Computed values

DFT (r2SCAN) gives an In atom (bonded to 5 O; 3.35 Å from the defect) at an O vacancy (charge 0; the missing O was bonded to 2 Ga and 1 Zn; nearest metals Zn at 1.6 Å, Ga at 1.8 Å, Ga at 1.8 Å, Zn at 3.2 Å and In at 3.4 Å) in amorphous InGaZnO4 (cooled at 270 K/ps) (remark: not checked against measurements; a learned potential made the glass; with the core hole its sign may differ) an initial-state In 1s core-level shift (CLS) from the mean In binding energy in the defect-free film of 0.41 eV and an initial-state chemical shift of the In 1s XPS binding energy from the same atom's defect-free value of 0.22 eV.